Relaxed structures from a DFT study of Sb on Al's site in GaAl3P4 (P-43m)

They can include metastable forms and reference structures, such as a clean host or a free molecule. Learned potentials proposed many of the starting structures, and made any amorphous part.

A periodic cell (Al35Ga12P48Sb, charge +1, atomic moments summing to 0.5 μB), relaxed in r2SCAN:
96
Lattice="5.4726 10.9453 5.4726 5.4726 5.4726 -10.9453 -5.4726 10.9453 -5.4726" pbc="T T T"
P 4.087 12.329 -12.329
P 1.368 15.051 -12.315
Al 2.741 13.686 -10.939
Ga 0.021 16.375 -10.896
Al 2.775 19.133 -10.904
P 3.999 9.694 -9.686
P 1.363 12.325 -9.586
P -1.377 15.033 -9.561
P 4.105 15.052 -9.576
P 1.369 17.788 -9.568
P 4.114 20.532 -9.565
Sb 5.48 8.189 -8.199
Al 2.699 10.988 -8.181
Al 0.01 13.682 -8.209
Al 5.474 13.691 -8.209
Al 2.742 16.413 -8.202
Al 5.472 19.148 -8.209
Al 2.736 21.888 -8.196
Al 5.473 24.621 -8.209
P -1.354 12.311 -6.865
P 6.831 20.525 -6.852
P 1.364 9.58 -6.84
P 4.101 12.329 -6.84
P 1.369 15.051 -6.843
P 6.841 15.051 -6.842
P 4.101 17.792 -6.844
P 1.367 20.521 -6.84
P 4.101 23.266 -6.842
P 3.951 6.715 -6.702
P 6.958 9.716 -6.722
Ga -0.008 5.475 -5.468
Ga -0.002 10.955 -5.469
Al -2.682 13.71 -5.524
Al 2.732 13.693 -5.465
Al 8.206 13.685 -5.475
Ga 0.009 16.426 -5.479
Ga 5.463 16.413 -5.478
Al 8.171 19.126 -5.511
Al 2.737 19.154 -5.474
Ga 5.467 21.891 -5.475
Al 2.684 8.238 -5.416
Ga 5.447 11.006 -5.418
P -3.964 12.19 -4.25
P 1.351 6.837 -4.082
P -1.354 9.563 -4.115
P 4.104 9.583 -4.096
P 1.372 12.316 -4.104
P 6.851 12.338 -4.075
P -1.361 15.055 -4.107
P 4.104 15.05 -4.101
P 9.578 15.05 -4.104
P 1.377 17.784 -4.108
P 6.832 17.788 -4.104
P 4.106 20.521 -4.109
Al 8.154 16.369 -2.758
Al -2.688 16.467 -2.762
Al 0.013 19.153 -2.754
Al 2.741 5.477 -2.736
Al -0.001 8.212 -2.729
Al 5.472 8.211 -2.727
Al -2.688 10.903 -2.716
Al 2.729 10.946 -2.727
Al 0.009 13.684 -2.738
Al 5.454 13.682 -2.72
Al 2.736 16.414 -2.736
Al 5.464 19.156 -2.735
Al 2.739 21.889 -2.746
P 1.369 4.107 -1.375
P 4.1 6.845 -1.37
P 1.364 9.577 -1.367
P -1.365 12.32 -1.371
P 4.092 12.312 -1.366
P 1.368 15.049 -1.37
P 6.821 15.036 -1.355
P -1.351 17.81 -1.367
P 4.103 17.787 -1.374
P 1.381 20.507 -1.389
Ga 0.028 5.523 -0.046
Al 2.743 8.22 -0.003
Ga 0.006 10.945 0.007
Ga 5.471 10.946 -0.002
Al 2.733 13.682 0
Al 8.203 13.674 0.003
Ga 0.006 16.419 -0.002
Al 2.738 19.147 -0.004
P 1.372 6.854 1.368
P 4.108 9.578 1.368
P 1.37 12.318 1.371
P 6.839 12.312 1.372
P 4.099 15.049 1.369
P 1.37 17.792 1.368
Al 2.732 10.936 2.727
Al 5.473 13.683 2.726
Al 2.732 16.414 2.728
P 4.1 12.315 4.09
Ga 5.449 10.899 5.417

A periodic cell (Al17Ga6P24Sb), relaxed in r2SCAN with forces of up to 0.20 eV/Å left:
48
Lattice="-5.4726 -5.4726 5.4726 -5.4726 5.4726 5.4726 -5.4726 0 -10.9453" pbc="T T T"
P -6.939 1.222 -6.593
Al -8.162 -2.681 -5.497
Ga -5.401 -0.057 -5.362
Al -8.225 2.78 -5.402
P -9.384 -4.23 -4.212
P -6.839 -1.382 -4.052
P -9.571 1.385 -4.079
P -12.292 4.109 -4.1
Sb -11.498 -3.253 -3.246
Al -8.255 -0.041 -2.695
Al -2.716 0.004 -2.714
Al -10.946 2.74 -2.729
Al -5.485 2.711 -2.733
P -9.672 -1.456 -1.456
P -4.099 -1.374 -1.375
P -12.3 1.389 -1.356
P -6.859 1.351 -1.363
P -9.565 4.099 -1.353
P -6.833 -4.091 -1.333
Al -8.259 -2.7 -0.037
Ga -10.909 -0.038 -0.04
Ga -5.479 -0.013 -0.006
Al -8.198 2.729 0.011
P -9.541 -4.096 1.399
P -12.285 -1.363 1.386
P -6.876 -1.356 1.356
P -9.579 1.362 1.356
P -4.108 1.366 1.359
P -6.841 4.119 1.365
Al -5.517 -2.721 2.725
Al -8.228 0.003 2.732
Al -2.744 -0.005 2.739
Al -10.941 2.706 2.748
Al -5.477 2.736 2.693
Al -13.612 -0.031 2.8
P -6.823 -4.099 4.122
P -9.604 -1.37 4.09
P -4.128 -1.374 4.095
P -6.854 1.406 4.067
P -4.069 4.059 4.052
Ga -5.424 0.107 5.409
Ga -5.431 5.413 5.414
Al -8.227 -2.718 5.461
Ga -10.938 0.006 5.481
Al -8.203 2.75 5.479
P -6.955 -1.114 6.701
P -9.601 1.412 6.846
Al -8.246 0.094 8.241

A periodic cell (Al17Ga6P24Sb, charge +2), relaxed in HSE06 with forces of up to 0.13 eV/Å left:
48
Lattice="-5.4726 -5.4726 5.4726 -5.4726 5.4726 5.4726 -5.4726 0 -10.9453" pbc="T T T"
P -6.906 1.306 -6.775
Al -8.172 -2.688 -5.51
Ga -5.415 -0.036 -5.432
Al -8.249 2.785 -5.435
P -9.515 -4.166 -4.17
P -6.833 -1.376 -4.096
P -9.582 1.367 -4.099
P -4.103 1.373 -4.09
Al -8.162 0.041 -2.772
Sb -10.947 -2.735 -2.736
Al -2.737 -0.013 -2.736
Al -10.947 2.744 -2.737
Al -5.471 2.732 -2.722
P -4.1 -1.369 -1.369
P -12.311 1.367 -1.372
P -6.841 1.371 -1.359
P -9.574 4.091 -1.37
P -9.513 -1.308 -1.306
Al -8.165 -2.783 0.042
Ga -5.474 -0.014 -0.01
Al -8.203 2.734 0.008
Ga -10.98 0.044 0.05
P -12.313 -1.371 1.378
P -6.841 -1.364 1.371
P -9.567 1.372 1.375
P -4.121 1.371 1.367
P -6.847 4.104 1.369
Al -5.478 -2.741 2.721
Al -8.211 -0.008 2.736
Al -2.778 -0.029 2.682
Al -10.928 2.733 2.748
Al -5.494 2.732 2.726
Al -13.644 -0.029 2.791
P -6.845 -4.099 4.09
P -9.58 -1.365 4.102
P -4.108 -1.372 4.095
P -12.301 1.37 4.106
P -6.857 1.371 4.098
P -4.114 4.095 4.095
Al -8.257 -2.783 5.431
Ga -5.44 0.045 5.421
Ga -5.532 5.435 5.43
Ga -10.946 -0.013 5.482
Al -8.219 2.735 5.466
P -6.906 -1.307 6.778
P -9.579 1.371 6.833
P -6.846 4.092 6.843
Al -8.257 0.04 8.245

A periodic cell (Al17Ga6P24Sb, charge +1, net moment 1 μB), relaxed in HSE06:
48
Lattice="-5.4726 -5.4726 5.4726 -5.4726 5.4726 5.4726 -5.4726 0 -10.9453" pbc="T T T"
P -6.966 1.237 -6.716
Al -8.169 -2.707 -5.498
Ga -5.436 -0.041 -5.422
Al -8.248 2.766 -5.437
P -9.462 -4.229 -4.221
P -6.835 -1.382 -4.075
P -9.587 1.371 -4.089
P -12.316 4.099 -4.1
Al -8.158 0.051 -2.75
Sb -10.942 -2.737 -2.723
Al -5.46 -2.734 -2.706
Al -2.738 -0.011 -2.735
Al -10.945 2.747 -2.732
P -4.1 -1.362 -1.357
P -12.302 1.371 -1.374
P -6.822 1.394 -1.359
P -9.574 4.101 -1.366
P -9.449 -1.239 -1.24
Al -8.159 -2.757 0.048
Ga -5.472 -0.001 -0.004
Al -8.204 2.742 0.005
Ga -10.961 0.053 0.055
P -9.568 -4.102 1.378
P -12.295 -1.383 1.369
P -6.827 -1.351 1.389
P -9.566 1.396 1.39
P -4.112 1.369 1.367
P -6.842 4.109 1.366
Al -10.926 -2.733 2.74
Al -5.485 -2.739 2.741
Al -8.204 0.011 2.739
Al -2.785 -0.04 2.708
Al -5.484 2.736 2.717
Al -13.635 -0.037 2.769
P -6.851 -4.105 4.098
P -4.12 -1.386 4.111
P -9.581 -1.348 4.092
P -12.305 1.369 4.113
P -6.846 1.391 4.097
P -4.108 4.088 4.084
Al -8.255 -2.761 5.431
Ga -5.451 0.045 5.431
Ga -5.511 5.432 5.427
Ga -10.944 -0.003 5.482
Al -8.213 2.739 5.476
P -6.959 -1.256 6.729
P -9.591 1.388 6.839
Al -8.254 0.045 8.233

A periodic cell (Al17Ga6P24Sb), relaxed in HSE06:
48
Lattice="-5.4726 -5.4726 5.4726 -5.4726 5.4726 5.4726 -5.4726 0 -10.9453" pbc="T T T"
P -9.58 -1.391 -6.813
P -6.888 1.28 -6.776
Al -8.153 -2.764 -5.506
Al -8.218 2.735 -5.479
Ga -5.443 -0.044 -5.449
P -9.344 -4.374 -4.29
P -6.847 -1.39 -4.085
P -4.071 1.334 -4.1
P -9.57 1.353 -4.115
Sb -10.888 -2.714 -2.852
Al -10.921 2.731 -2.759
Al -5.443 2.698 -2.756
Al -5.468 -2.734 -2.713
Al -8.18 0.022 -2.732
Al -2.715 -0.023 -2.727
P -4.099 -1.372 -1.362
P -12.277 1.364 -1.407
P -6.82 1.375 -1.368
P -9.559 4.082 -1.376
P -9.458 -1.259 -1.212
Al -8.165 -2.755 0.045
Ga -10.958 0.032 0.046
Ga -5.472 -0.014 0.001
Al -8.203 2.725 -0.001
P -12.265 -1.441 1.353
P -6.838 -1.352 1.402
P -4.092 1.345 1.357
P -9.576 1.399 1.391
P -6.835 4.096 1.354
Al -13.596 -0.09 2.745
Al -8.221 0.013 2.739
Al -2.753 -0.041 2.73
Al -5.472 2.714 2.686
Al -5.498 -2.717 2.762
P -4.104 4.054 4.049
P -6.842 -4.111 4.118
P -9.602 -1.369 4.064
P -12.311 1.362 4.104
P -6.85 1.4 4.075
Al -8.262 -2.737 5.428
Ga -5.493 0.035 5.434
Ga -5.471 5.395 5.417
Ga -10.939 -0.002 5.471
Al -8.216 2.73 5.477
P -7.077 -1.174 6.689
P -9.628 1.419 6.845
P -6.839 4.087 6.839
Al -8.285 0.069 8.22

A periodic cell (Al17Ga6P24Sb, charge -1, net moment 1 μB), relaxed in HSE06 with forces of up to 0.13 eV/Å left:
48
Lattice="-5.4726 -5.4726 5.4726 -5.4726 5.4726 5.4726 -5.4726 0 -10.9453" pbc="T T T"
Al -8.184 0 -8.198
P -6.944 1.17 -6.57
Al -8.153 -2.71 -5.488
Ga -5.405 -0.078 -5.351
Al -8.205 2.753 -5.419
P -9.332 -4.286 -4.229
P -9.555 1.383 -4.074
P -12.273 4.115 -4.102
P -6.842 -1.397 -4.026
Sb -11.412 -3.179 -3.188
Al -8.247 -0.039 -2.674
Al -2.707 -0.004 -2.715
Al -10.932 2.731 -2.733
P -9.658 -1.454 -1.46
P -4.087 -1.37 -1.351
P -12.273 1.384 -1.354
P -6.828 1.368 -1.382
P -9.554 4.089 -1.357
P -6.833 -4.087 -1.331
Al -8.257 -2.678 -0.043
Ga -16.349 -0.05 -0.048
Ga -10.871 -0.041 -0.042
Ga -5.473 0.001 0.006
Al -8.186 2.722 0.002
P -9.521 -4.1 1.392
P -12.25 -1.384 1.366
P -6.86 -1.368 1.365
P -9.575 1.382 1.371
P -4.072 1.363 1.358
P -6.828 4.116 1.354
Al -10.915 -2.747 2.732
Al -5.507 -2.715 2.75
Al -8.208 0.011 2.726
Al -5.449 2.741 2.675
Al -13.583 -0.056 2.782
Al -10.931 2.718 2.772
P -6.834 1.429 4.046
P -6.814 -4.113 4.127
P -9.561 -1.374 4.089
P -4.107 -1.379 4.101
Ga -5.423 0.114 5.402
Al -8.174 -2.715 5.487
Ga -10.92 0.003 5.467
Al -8.181 2.742 5.489
P -6.995 -1.046 6.656
P -9.613 1.429 6.847
Al -8.236 0.112 8.224
P -9.522 -1.415 9.511

A periodic cell (Al17Ga6P24Sb, charge -2), relaxed in HSE06 with forces of up to 0.12 eV/Å left:
48
Lattice="-5.4726 -5.4726 5.4726 -5.4726 5.4726 5.4726 -5.4726 0 -10.9453" pbc="T T T"
Al -8.178 0.012 -8.216
P -6.969 1.153 -6.582
Al -8.167 -2.718 -5.484
Ga -5.42 -0.077 -5.363
Al -8.201 2.751 -5.437
P -9.331 -4.326 -4.266
P -9.541 1.39 -4.072
P -12.285 4.103 -4.112
P -6.845 -1.399 -4.026
Sb -11.407 -3.151 -3.2
Al -5.465 -2.741 -2.684
Al -8.23 -0.029 -2.66
Al -2.718 -0.014 -2.729
Al -10.936 2.729 -2.741
P -9.61 -1.392 -1.401
P -6.819 1.391 -1.389
P -9.557 4.085 -1.359
P -6.841 -4.091 -1.331
P -4.088 -1.372 -1.337
P -12.266 1.393 -1.347
Al -8.245 -2.659 -0.029
Ga -10.862 -0.029 -0.016
Ga -5.497 -0.003 0.003
Al -8.186 2.726 0.004
P -4.095 1.342 1.346
P -6.822 4.114 1.348
P -9.524 -4.103 1.381
P -12.249 -1.393 1.369
P -6.857 -1.37 1.392
P -9.578 1.406 1.391
Al -10.897 -2.735 2.728
Al -8.213 0.015 2.735
Al -5.444 2.731 2.667
Al -5.507 -2.727 2.764
Al -13.592 -0.059 2.769
P -6.823 1.424 4.044
P -6.83 -4.13 4.109
P -9.542 -1.389 4.098
P -4.104 -1.382 4.093
Ga -5.412 0.109 5.413
Ga -5.421 5.42 5.419
Al -8.148 -2.75 5.522
Ga -10.912 0.002 5.459
Al -8.179 2.719 5.489
P -7.04 -1.013 6.618
P -9.617 1.429 6.854
Al -8.227 0.115 8.229
P -9.526 -1.418 9.498

A periodic cell (Al17Ga6P24Sb, net moment 2 μB), relaxed in HSE06 with forces of up to 0.15 eV/Å left:
48
Lattice="-5.4726 -5.4726 5.4726 -5.4726 5.4726 5.4726 -5.4726 0 -10.9453" pbc="T T T"
P -6.999 1.191 -6.707
Al -8.187 -2.713 -5.499
Al -8.241 2.762 -5.453
Ga -5.451 -0.045 -5.422
P -9.45 -4.284 -4.271
P -6.854 -1.39 -4.065
P -9.588 1.385 -4.108
Al -8.172 0.074 -2.752
Al -5.475 -2.735 -2.709
Al -2.742 -0.01 -2.741
Al -10.945 2.732 -2.735
Sb -10.837 -2.934 -2.635
P -6.845 -4.1 -1.363
P -4.111 -1.361 -1.363
P -12.32 1.383 -1.38
P -6.814 1.403 -1.371
P -9.578 4.1 -1.377
P -9.472 -1.197 -1.269
Al -8.203 -2.73 0.002
Ga -5.478 -0.002 0
Ga -10.965 0.071 0.041
Al -8.212 2.738 -0.006
P -9.567 -4.102 1.363
P -12.289 -1.389 1.363
P -6.853 -1.359 1.376
P -9.573 1.402 1.394
P -4.106 1.378 1.355
P -6.846 4.11 1.356
Al -10.917 -2.732 2.729
Al -5.503 -2.729 2.738
Al -2.807 -0.05 2.703
Al -8.206 0.013 2.74
Al -5.481 2.738 2.704
Al -13.642 -0.031 2.754
P -6.868 -4.095 4.096
P -9.569 -1.357 4.094
P -4.141 -1.39 4.113
P -6.846 1.4 4.089
P -4.1 4.083 4.056
Ga -5.484 0.036 5.45
Ga -5.52 5.414 5.392
Al -8.215 -2.713 5.471
Ga -10.941 -0.001 5.473
Al -8.218 2.743 5.472
P -6.896 -1.28 6.801
P -9.599 1.399 6.843
P -6.846 4.094 6.845
Al -8.237 0.04 8.198

A periodic cell (Al17Ga6P24Sb), relaxed in HSE06:
48
Lattice="-5.4726 -5.4726 5.4726 -5.4726 5.4726 5.4726 -5.4726 0 -10.9453" pbc="T T T"
P -7.028 1.182 -6.699
Al -8.18 -2.738 -5.498
Al -8.252 2.735 -5.452
Ga -5.476 -0.05 -5.433
P -9.452 -4.269 -4.268
P -6.852 -1.395 -4.065
P -9.593 1.373 -4.085
Sb -10.92 -2.754 -2.688
Al -5.477 -2.731 -2.693
Al -2.75 -0.014 -2.748
Al -8.155 0.066 -2.734
Al -10.949 2.742 -2.737
P -6.859 -4.107 -1.366
P -4.106 -1.365 -1.356
P -12.298 1.371 -1.385
P -6.802 1.419 -1.372
P -9.579 4.105 -1.376
P -9.385 -1.163 -1.191
Al -8.166 -2.724 0.045
Ga -5.48 0.003 -0.006
Ga -10.943 0.058 0.049
Al -8.212 2.743 -0.008
P -9.572 -4.109 1.356
P -12.289 -1.398 1.35
P -6.821 -1.353 1.406
P -9.576 1.419 1.402
P -4.11 1.362 1.36
P -6.848 4.107 1.355
Al -5.494 -2.753 2.749
Al -10.911 -2.724 2.72
Al -2.799 -0.059 2.72
Al -13.646 -0.044 2.728
Al -8.206 0.025 2.735
Al -5.481 2.731 2.699
P -6.866 -4.119 4.092
P -4.135 -1.415 4.111
P -9.576 -1.347 4.079
P -6.84 1.397 4.09
P -4.105 4.07 4.06
Al -8.247 -2.75 5.436
Ga -5.462 0.031 5.437
Ga -5.497 5.418 5.412
Ga -10.95 0.001 5.467
Al -8.212 2.736 5.475
P -6.964 -1.262 6.721
P -9.596 1.386 6.839
P -6.847 4.095 6.841
Al -8.243 0.034 8.213

A periodic cell (Al17Ga6P24Sb, charge +2), relaxed in DD-RSH-CAM:
48
Lattice="-5.4726 -5.4726 5.4726 -5.4726 5.4726 5.4726 -5.4726 0 -10.9453" pbc="T T T"
P -6.91 1.306 -6.775
Al -8.172 -2.687 -5.51
Ga -5.414 -0.038 -5.43
Al -8.249 2.785 -5.435
P -9.511 -4.167 -4.171
P -6.836 -1.379 -4.093
P -9.579 1.369 -4.097
Al -8.163 0.041 -2.772
Sb -10.947 -2.736 -2.736
Al -2.737 -0.013 -2.736
Al -10.947 2.744 -2.737
Al -5.471 2.732 -2.721
P -4.097 -1.372 -1.372
P -12.314 1.37 -1.375
P -6.844 1.374 -1.362
P -9.571 4.087 -1.372
P -9.509 -1.307 -1.306
Al -8.165 -2.783 0.042
Ga -5.473 -0.013 -0.01
Al -8.203 2.734 0.008
Ga -10.981 0.045 0.052
P -9.573 -4.097 1.387
P -12.315 -1.374 1.382
P -6.844 -1.366 1.373
P -9.563 1.375 1.378
P -4.119 1.374 1.371
P -6.85 4.101 1.372
Al -5.477 -2.741 2.72
Al -8.211 -0.009 2.736
Al -2.778 -0.029 2.682
Al -10.927 2.733 2.747
Al -5.495 2.733 2.726
Al -13.645 -0.028 2.791
P -6.847 -4.096 4.087
P -9.577 -1.367 4.1
P -4.106 -1.375 4.092
P -12.303 1.374 4.103
P -6.861 1.374 4.095
P -4.111 4.092 4.092
Al -8.256 -2.783 5.431
Ga -5.44 0.046 5.419
Ga -5.533 5.434 5.428
Ga -10.947 -0.013 5.482
Al -8.219 2.735 5.466
P -6.91 -1.307 6.778
P -9.576 1.373 6.836
P -6.849 4.089 6.845
Al -8.257 0.04 8.245

A periodic cell (Al17Ga6P24Sb, charge +1, net moment 1 μB), relaxed in DD-RSH-CAM:
48
Lattice="-5.4726 -5.4726 5.4726 -5.4726 5.4726 5.4726 -5.4726 0 -10.9453" pbc="T T T"
P -6.972 1.242 -6.72
Al -8.169 -2.706 -5.498
Ga -5.436 -0.042 -5.422
Al -8.249 2.767 -5.436
P -9.457 -4.224 -4.216
P -6.84 -1.387 -4.069
P -9.582 1.377 -4.084
P -12.322 4.094 -4.094
Al -8.158 0.053 -2.75
Sb -10.943 -2.737 -2.723
Al -5.46 -2.734 -2.706
Al -2.738 -0.01 -2.735
Al -10.945 2.747 -2.732
P -6.838 -4.099 -1.364
P -4.094 -1.368 -1.363
P -12.308 1.376 -1.378
P -6.828 1.4 -1.364
P -9.568 4.095 -1.373
P -9.443 -1.245 -1.247
Al -8.159 -2.756 0.048
Ga -5.472 -0.001 -0.005
Al -8.204 2.743 0.005
Ga -10.96 0.052 0.054
P -9.562 -4.097 1.383
P -12.301 -1.388 1.375
P -6.833 -1.356 1.395
P -9.561 1.401 1.395
P -4.107 1.374 1.372
P -6.848 4.104 1.372
Al -10.926 -2.734 2.74
Al -5.486 -2.739 2.741
Al -8.204 0.012 2.739
Al -2.785 -0.039 2.708
Al -5.484 2.735 2.717
Al -13.635 -0.036 2.769
P -6.856 -4.1 4.093
P -9.575 -1.354 4.085
P -4.114 -1.392 4.105
P -6.852 1.396 4.092
P -4.102 4.082 4.078
Al -8.255 -2.76 5.432
Ga -5.45 0.044 5.43
Ga -5.511 5.431 5.427
Ga -10.943 -0.004 5.481
Al -8.213 2.74 5.476
P -6.965 -1.261 6.735
P -9.585 1.393 6.845
Al -8.254 0.046 8.233

A periodic cell (Al17Ga6P24Sb), relaxed in DD-RSH-CAM:
48
Lattice="-5.4726 -5.4726 5.4726 -5.4726 5.4726 5.4726 -5.4726 0 -10.9453" pbc="T T T"
P -9.576 -1.394 -6.814
P -6.888 1.286 -6.783
Al -8.152 -2.764 -5.505
Al -8.218 2.735 -5.48
Ga -5.441 -0.042 -5.45
P -9.337 -4.375 -4.287
P -6.849 -1.391 -4.084
P -4.067 1.336 -4.096
P -9.566 1.355 -4.113
Sb -10.885 -2.711 -2.859
Al -10.92 2.732 -2.76
Al -5.442 2.695 -2.755
Al -5.468 -2.734 -2.715
Al -8.181 0.02 -2.733
Al -2.713 -0.023 -2.726
P -4.097 -1.374 -1.365
P -12.28 1.367 -1.411
P -6.825 1.376 -1.371
P -9.557 4.08 -1.379
P -9.457 -1.264 -1.214
Al -8.164 -2.757 0.046
Ga -10.962 0.031 0.046
Ga -5.472 -0.015 0
Al -8.203 2.725 -0.001
P -12.267 -1.447 1.356
P -6.842 -1.353 1.405
P -4.09 1.347 1.36
P -9.575 1.401 1.391
P -6.837 4.094 1.356
Al -13.592 -0.091 2.747
Al -8.221 0.015 2.739
Al -2.753 -0.041 2.73
Al -5.473 2.714 2.688
Al -5.498 -2.715 2.762
P -4.103 4.052 4.049
P -6.844 -4.106 4.115
P -9.599 -1.372 4.061
P -12.311 1.365 4.102
P -6.852 1.401 4.075
Al -8.264 -2.738 5.429
Ga -5.493 0.032 5.436
Ga -5.473 5.396 5.417
Ga -10.937 -0.002 5.471
Al -8.216 2.731 5.477
P -7.085 -1.176 6.695
P -9.626 1.424 6.848
P -6.842 4.085 6.842
Al -8.289 0.071 8.223

A periodic cell (Al17Ga6P24Sb, charge -1, net moment 1 μB), relaxed in DD-RSH-CAM:
48
Lattice="-5.4726 -5.4726 5.4726 -5.4726 5.4726 5.4726 -5.4726 0 -10.9453" pbc="T T T"
Al -8.189 -0.003 -8.203
P -6.952 1.177 -6.581
Al -8.15 -2.705 -5.486
Ga -5.4 -0.07 -5.357
Al -8.204 2.758 -5.416
P -9.332 -4.279 -4.228
P -9.549 1.387 -4.07
P -12.282 4.106 -4.099
P -6.836 -1.395 -4.029
Sb -11.417 -3.188 -3.195
Al -8.241 -0.04 -2.676
Al -2.699 -0.001 -2.716
Al -10.932 2.733 -2.734
Al -5.448 2.715 -2.739
P -9.653 -1.454 -1.461
P -4.082 -1.375 -1.366
P -12.278 1.391 -1.358
P -6.836 1.366 -1.374
P -9.549 4.088 -1.361
P -6.83 -4.09 -1.335
Al -8.25 -2.679 -0.046
Ga -16.358 -0.049 -0.044
Ga -10.878 -0.041 -0.042
Ga -5.467 -0.003 0.003
Al -8.186 2.727 0.006
P -9.513 -4.096 1.394
P -12.252 -1.387 1.376
P -6.87 -1.358 1.365
P -9.569 1.378 1.368
P -4.076 1.368 1.364
P -6.826 4.115 1.357
Al -5.511 -2.712 2.74
Al -8.213 0.012 2.735
Al -5.45 2.743 2.683
Al -13.584 -0.052 2.782
Al -10.93 2.712 2.765
P -6.834 1.427 4.048
P -6.814 -4.102 4.123
P -9.568 -1.382 4.087
P -4.107 -1.388 4.095
Ga -5.417 0.11 5.405
Al -8.18 -2.719 5.487
Ga -10.915 0.006 5.473
Al -8.184 2.741 5.485
P -6.995 -1.06 6.663
P -9.602 1.433 6.855
Al -8.235 0.108 8.229
P -9.521 -1.415 9.517

A periodic cell (Al17Ga6P24Sb, charge -2), relaxed in DD-RSH-CAM:
48
Lattice="-5.4726 -5.4726 5.4726 -5.4726 5.4726 5.4726 -5.4726 0 -10.9453" pbc="T T T"
Al -8.184 0.005 -8.22
P -6.981 1.154 -6.589
Al -8.157 -2.717 -5.482
Ga -5.419 -0.072 -5.366
Al -8.201 2.752 -5.431
P -9.326 -4.32 -4.265
P -9.543 1.391 -4.071
P -12.288 4.094 -4.106
P -6.844 -1.396 -4.023
Sb -11.405 -3.149 -3.196
Al -8.229 -0.026 -2.662
Al -2.711 -0.009 -2.729
Al -10.933 2.731 -2.739
P -9.609 -1.4 -1.409
P -4.087 -1.377 -1.357
P -12.271 1.394 -1.355
P -6.823 1.384 -1.38
P -9.551 4.09 -1.364
P -6.839 -4.092 -1.334
Al -8.243 -2.664 -0.031
Ga -10.865 -0.029 -0.02
Ga -5.483 -0.006 0.005
Al -8.187 2.728 0.003
P -9.521 -4.101 1.385
P -12.247 -1.398 1.373
P -6.867 -1.362 1.386
P -9.566 1.398 1.388
P -4.092 1.355 1.356
P -6.826 4.111 1.351
Al -10.903 -2.746 2.731
Al -8.213 0.014 2.745
Al -5.447 2.738 2.675
Al -5.509 -2.717 2.755
Al -13.587 -0.057 2.766
Al -10.937 2.722 2.778
P -6.827 1.431 4.048
P -6.824 -4.117 4.105
P -9.549 -1.395 4.095
P -4.099 -1.392 4.094
Ga -5.412 0.104 5.41
Ga -5.427 5.423 5.424
Al -8.152 -2.751 5.516
Ga -10.909 0.003 5.464
Al -8.185 2.724 5.489
P -7.047 -1.019 6.621
P -9.613 1.434 6.861
Al -8.233 0.112 8.232
P -9.525 -1.418 9.508

A periodic cell (Al17Ga6P24Sb, net moment 2 μB), relaxed in DD-RSH-CAM with forces of up to 0.12 eV/Å left:
48
Lattice="-5.4726 -5.4726 5.4726 -5.4726 5.4726 5.4726 -5.4726 0 -10.9453" pbc="T T T"
P -7.007 1.193 -6.711
Al -8.184 -2.713 -5.5
Al -8.243 2.762 -5.452
Ga -5.449 -0.042 -5.425
P -9.444 -4.281 -4.267
P -6.855 -1.389 -4.066
P -9.585 1.387 -4.104
Al -8.17 0.075 -2.753
Al -5.475 -2.734 -2.711
Al -2.741 -0.01 -2.74
Al -10.945 2.732 -2.735
Sb -10.844 -2.923 -2.64
P -6.846 -4.097 -1.366
P -4.108 -1.364 -1.366
P -12.322 1.384 -1.383
P -6.816 1.406 -1.372
P -9.575 4.097 -1.38
P -9.467 -1.202 -1.273
Al -8.201 -2.731 0.004
Ga -5.478 -0.002 0
Ga -10.966 0.069 0.039
Al -8.212 2.738 -0.006
P -9.563 -4.099 1.367
P -12.291 -1.393 1.365
P -6.855 -1.361 1.38
P -9.57 1.403 1.395
P -4.105 1.382 1.357
P -6.849 4.107 1.359
Al -10.917 -2.732 2.729
Al -5.503 -2.729 2.737
Al -2.811 -0.052 2.701
Al -8.206 0.013 2.74
Al -5.482 2.738 2.707
Al -13.638 -0.032 2.756
P -6.87 -4.091 4.093
P -9.566 -1.359 4.092
P -4.138 -1.394 4.111
P -6.847 1.401 4.089
P -4.098 4.082 4.056
Ga -5.522 5.416 5.394
Al -8.217 -2.715 5.47
Ga -10.941 -0.001 5.474
Ga -5.482 0.034 5.451
Al -8.218 2.743 5.472
P -6.9 -1.286 6.804
P -9.596 1.402 6.845
P -6.849 4.092 6.849
Al -8.239 0.04 8.199

A periodic cell (Al17Ga6P24Sb), relaxed in DD-RSH-CAM:
48
Lattice="-5.4726 -5.4726 5.4726 -5.4726 5.4726 5.4726 -5.4726 0 -10.9453" pbc="T T T"
P -7.036 1.183 -6.702
Al -8.18 -2.736 -5.498
Al -8.253 2.737 -5.453
Ga -5.475 -0.049 -5.434
P -9.45 -4.264 -4.264
P -6.854 -1.398 -4.062
P -9.59 1.378 -4.081
Sb -10.919 -2.758 -2.684
Al -5.476 -2.731 -2.694
Al -2.751 -0.014 -2.748
Al -8.153 0.068 -2.737
Al -10.949 2.743 -2.737
P -6.862 -4.104 -1.37
P -4.103 -1.369 -1.359
P -12.302 1.376 -1.389
P -6.805 1.423 -1.377
P -9.576 4.103 -1.381
P -9.38 -1.166 -1.196
Al -8.164 -2.724 0.043
Ga -5.481 0.003 -0.007
Ga -10.944 0.058 0.048
Al -8.212 2.743 -0.009
P -9.569 -4.104 1.358
P -12.292 -1.402 1.353
P -6.824 -1.356 1.409
P -9.573 1.422 1.404
P -4.109 1.365 1.363
P -6.851 4.104 1.358
Al -5.494 -2.755 2.749
Al -10.909 -2.723 2.72
Al -2.802 -0.06 2.718
Al -13.645 -0.044 2.728
Al -8.206 0.026 2.734
Al -5.482 2.73 2.7
P -6.871 -4.115 4.088
P -4.133 -1.419 4.107
P -9.571 -1.349 4.076
P -6.842 1.398 4.089
P -4.103 4.068 4.058
Al -8.247 -2.75 5.438
Ga -5.46 0.029 5.439
Ga -5.5 5.42 5.412
Ga -10.95 0.001 5.467
Al -8.212 2.735 5.475
P -6.963 -1.269 6.73
P -9.592 1.388 6.843
P -6.851 4.092 6.845
Al -8.243 0.033 8.214
